Computed values

At the r2SCAN+U+rVV10 level, WI$_2$Br$_2$ [Cmmm, No. 65] shows a total magnetic moment per atom of 0.40 μB/atom.